substrate-free ZrO2 film with a thickness of 6 cation layers, cut parallel to the (111) plane of the polar Pca21 crystal, polar axis c, 1×2 cell, with 2 × (OH⁻ added on the positive face and H⁺ added on the negative face), doped with 1 Si for Zr per 92 Å² cell, dopants in the middle layers; r2SCAN on r2SCAN+rVV10 geometries (remark: not checked against measurements; sensitive to the arrangement of H; its sign can depend on which middle layer the dopants took); ΔE_vac(doped) − ΔE_vac(undoped) with ΔE_vac taken as positive minus negative polar face: -0.40 eV
a free-standing (111) film of 6 cation layers cut from polar orthorhombic (Pca21) HfO2, polar axis c, 1×2 cell, with 2 × (OH⁻ added on the positive face and H⁺ added on the negative face), doped with 2 Y for Hf and 1 O vacancy per 90 Å² cell, dopants in the outermost cation layer at the polarization's positive face; r2SCAN+rVV10 (remark: not checked against measurements; sensitive to the arrangement of H); ΔE_vac(doped) − ΔE_vac(undoped) with ΔE_vac taken as positive minus negative polar face: -0.01 eV
substrate-free ZrO2 film with a thickness of 6 cation layers, cut parallel to the (001) plane of the polar Pca21 crystal, polar axis c, 1×2 cell, with 2 × (OH⁻ added on the positive face and H⁺ added on the negative face), doped with 1 Be for Zr and 1 O vacancy per 53 Å² cell, dopants in the outermost cation layer at the polarization's positive face; PBEsol on r2SCAN+rVV10 geometries (remark: not checked against measurements; includes a lasting rearrangement of the host; sensitive to the arrangement of H); ΔE_vac(doped) − ΔE_vac(undoped) with ΔE_vac taken as positive minus negative polar face: 0.17 eV
m-ZrO2 (-111) slab in vacuum (P21/c, 6 cation layers), with 2 H2O taken up on each face, doped with 1 Al for Zr and 1 interstitial H per 44 Å² cell, dopants in the outermost cation layer; PBEsol on r2SCAN+rVV10 geometries (remark: not checked against measurements; sensitive to the arrangement of H); doping-induced change in the vacuum level difference (dopant-side surface minus opposite surface): -0.43 eV
m-ZrO2 (-111) slab in vacuum (P21/c, 6 cation layers), with 2 H2O taken up on each face, doped with 1 Sr for Zr and 1 O vacancy per 44 Å² cell, dopants in the outermost cation layer; r2SCAN+rVV10 (remark: not checked against measurements; includes a lasting rearrangement of the host; sensitive to the arrangement of H); doping-induced change in the vacuum level difference (dopant-side surface minus opposite surface): -0.85 eV
free-standing (101) slab of tetragonal (P42/nmc) Hf0.5Zr0.5O2 with 6 cation layers, indexed on a 3.6 × 3.6 × 5.2 Å cell, Hf and Zr in alternate planes, with 2 H2O taken up on each face, doped with 1 Si for Hf per 45 Å² cell, dopants in the second cation layer at the face with the higher vacuum level before doping; LDA on r2SCAN+rVV10 geometries (remark: not checked against measurements; sensitive to the arrangement of H); vacuum-level shift on doping at the face where the level was initially higher minus that at the face where it was initially lower: 0.00 eV
substrate-free HfO2 film with a thickness of 6 cation layers, cut parallel to the (010) plane of the polar Pca21 crystal, polar axis c, 2×1 cell, bare, doped with 2 Gd for Hf and 1 O vacancy per 53 Å² cell, dopants in the middle layers; r2SCAN+rVV10 (remark: not checked against measurements; includes the doped film's leaving its phase; its sign can depend on which middle layer the dopants took); vacuum-level shift on doping at the face where the level was initially higher minus that at the face where it was initially lower: -0.36 eV
a free-standing (111) film of 6 cation layers cut from polar orthorhombic (Pca21) HfO2, polar axis c, with 1 × (OH⁻ added on the positive face and H⁺ added on the negative face), doped with 2 Al for Hf and 1 O vacancy per 45 Å² cell, dopants in the outermost cation layer at the polarization's negative face; PBEsol on r2SCAN+rVV10 geometries (remark: not checked against measurements; includes a lasting rearrangement of the host; sensitive to the arrangement of H); ΔE_vac(doped) − ΔE_vac(undoped) with ΔE_vac taken as positive minus negative polar face: -0.91 eV